Calculated properties

LDA predicts that ZnIn5Te8 [C2, monoclinic] has a density of states N(E) averaged over approximately E_F ± 0.4 eV of 0.385 states/eV per atom.
PBEsol gives La2Y3GaSe4 [Cm, monoclinic] a density of states N(E) averaged over approximately E_F ± 0.4 eV of 0.412 states/eV per atom and an energy of mixing ΔE_mix (reference states: La5GaSe4 and Y5GaSe4, both in space group I4/m) of 20.51 meV atom⁻¹.